DFT results

formula	system	method	remark	result
isolated neutral B–Ti diatomic system	lowest state found, referenced to the free atoms	scalar-relativistic r2SCAN	not checked against measurements	interaction energy at a separation of 0.1 Å 8161.3 eV; interaction energy at a separation of 0.125 Å 5739.2 eV; interaction energy at a separation of 0.15 Å 4243.7 eV; interaction energy at a separation of 0.2 Å 2522.8 eV; interaction energy at a separation of 0.25 Å 1592.9 eV; interaction energy at a separation of 0.3 Å 1051.6 eV
isolated neutral Ne–Cs diatomic system	lowest state found, referenced to the free atoms	scalar-relativistic ωB97M-V	not checked against measurements	interaction energy at a separation of 2 Å 2.813 eV; interaction energy at a separation of 2.2 Å 1.351 eV; interaction energy at a separation of 2.4 Å 0.636 eV; interaction energy at a separation of 2.6 Å 0.298 eV; interaction energy at a separation of 2.8 Å 0.142 eV; interaction energy at a separation of 3 Å 0.073 eV